Calculations on an O atom (bonded to 2 In, 1 Ga and 1 Zn; 2.85 Å from the defect) at an O vacancy (charge 0; the missing O was bonded to 2 In, 1 Ga and 1 Zn; nearest metals Zn at 1.8 Å, Ga at 1.9 Å, In at 2.6 Å, In at 2.6 Å and Ga at 3.3 Å) in amorphous InGaZnO4 with a low mass density of 4.75 g cm⁻³ with HSE06 on r2SCAN geometries (remark: such values missed their lab check; a learned potential made the glass) yield a ¹⁷O quadrupolar coupling constant C_Q of 3.08 MHz.